Calculated properties

With r2SCAN, we obtain for ordered Al0.5Ga0.5N in P3m1, trigonal a conduction-band effective mass of 0.24 m0.